Simulation summary

crystal; symmetry; theory; elastic shear modulus [GPa]; Young's modulus [GPa]; Poisson coefficient; ρ [g/cm³]; modulus of hydrostatic compression [GPa]; universal anisotropy
TiTaWIr; F-43m; r²SCAN; 124; 320; 0.29; 15.9; 255; 0.18
SrPd3Ge2; Imma; r²SCAN; 40.1; 107; 0.33; 8.18; 104; 0.12
Mo₄Rh₅Zn; P4/mmm; r²SCAN; 138; 353; 0.28; 11.2; 265; 0.60
Ti₂IrPd₂PtAl₂; P4̄m2; r²SCAN; 24.0; 69.1; 0.44; 10.5; 199; 36
TiTaNiPt; P4mm; r²SCAN; 80.7; 214; 0.33; 13.4; 205; 0.86
Ir₄ZnAl₃; Pmmm; r²SCAN; 133; 339; 0.27; 14.2; 247; 0.04
Y2Ni4ZnP3; P-4m2; r²SCAN; 70.0; 182; 0.30; 6.64; 153; 0.39
Sr2Mg15Al2; R-3m; r²SCAN; 29.6; 69.8; 0.18; 2.10; 36.4; 0.05
La₂Ir₂Zn; Immm; r²SCAN; 23.9; 66.9; 0.40; 11; 107; 1.2
Hf4Cu2AsP; Pm; r²SCAN; 94.8; 237; 0.25; 11.6; 159; 0.35
Y₃Ga₅SiO₁₄; P3; r²SCAN; 37.8; 104; 0.38; 5.27; 143; 2.5
Nb2Fe3Zn; P63/mmc; r²SCAN; 75.4; 196; 0.30; 8.42; 167; 1.0